DFT results

With PET-OMAD-S+D3(BJ) (machine-learned potential), we obtain for moschelite (HgI) a lowest optical phonon frequency at Γ (imaginary shown as negative) of 19.44 cm-1.

Calculations on Rb4Cu3FeF12 [Amm2] with r²SCAN yield a net magnetization of 0.20 μB/atom.

With PBE+U, we obtain for Mn3NiV8O16 [Cm, #8] a unit-cell parameter a of 10.64 angstrom, a lattice parameter b of 6.091 angstrom, a c of 10.61 angstrom and a ∠(a, c) of the conventional cell of 109.7 °.

Calculations on CoAu2Ag [C2/m] (+1.6% uniaxial strain along [100]) with EAM (force field) yield a mean atomic volume of 15.5 Å³/atom.